NbWMoC3 [P-6m2], P-6m2 ordered phase, 14% dissimilar pairs by DFT (LDA) -> DOS near EF (about ±0.4 eV) 0.398 states/eV per atom